Simulation summary

AgCu3Ge4O12 [P2/m]; r2SCAN; enthalpy of formation -1.3 eV atom⁻¹
Cs2Au2Hg [P-4m2]; PBE; enthalpy of formation -0.3 eV atom⁻¹
LiCuSi [Immm]; r2SCAN; enthalpy of formation -0.1 eV atom⁻¹
Li2BaTe2 [I4/mmm]; HSEsol; enthalpy of formation -1.5 eV atom⁻¹